DFT results

## La2PtAu in Amm2, #38
PET-MAD-S 1.6 (machine-learned potential) results
heat of formation: -1.07 eV/atom

## In4N3As in Pm, #6, on the lattice of In4N3P
hybrid DFT (HSE06) results
density of states within about 0.2 eV of the Fermi energy: 0.055 states/eV per atom

## Sc2TiAlN in P4/mmm, #123
DFT-PBEsol results
volume: 15.6 Å^3/atom

## MnIrTe in F-43m, #216
hybrid DFT (HSE06) results
lowest ω_opt(Γ) (< 0 if imaginary): 159.6 1/cm

## Zr3TaN in Pm-3m, #221
PET-OMAD-S (machine-learned potential) results
G_Hill: 62.09 GPa
Young's modulus E in the Hill approximation: 163.4 GPa
elastic modulus C11: 207.6 GPa
elastic modulus C12: 118.3 GPa
elastic modulus C44: 77.45 GPa
VRH Poisson's ratio: 0.316

## WGeSi in I4mm, #107
DFT-PBEsol results
density of states within about 0.2 eV of the Fermi energy: 0.156 states/eV per atom
average electron speed at the Fermi level: 5.018 10⁵ m/s
G_Hill: 167.3 GPa
Young's modulus E in the Hill approximation: 396.9 GPa
Drude plasma energy ħω_p averaged over directions: 2.794 eV
in-plane Drude plasma frequency: 2.615 eV

## Ba2Bi2O5 in P21/c
DFT (r2SCAN) results
static dielectric constant κ: 36.4

## RbNaZnS2 in C2/c, #15
PET-OMat-S+D3(BJ) (machine-learned potential) results
volume: 24.9 Å^3/atom